First-principles data

- InAl2GaBAs5 in Cm: DFT (PBEsol) calculated band gap 0.5 eV
- HgBeS₂ in P-4m2, #115: vdW-DF3-opt2 calculated band gap 1.0 eV
- BaTa2As2O11 in R-3m, +2.4% biaxial strain in the (11-20) plane: r2SCAN meta-GGA (remark: without LO-TO splitting) highest zone-center phonon 1048 cm-1
- HgSnSe₂ in Pmmn, #59: optPBE-vdW formation energy -0.2 eV/atom